Simulation summary

formula; space group; method; lattice parameter a [Å]; unit-cell parameter b [Å]; lattice parameter c [Å]; crystallographic density D_x [g/cc]; average nearest-neighbour interatomic distance [Å]; conventional unit cell angle β [degrees]
Ge13Si3; Cm; PBE; 26.45; 4.036; 6.987; 4.596; 2.459; 95.03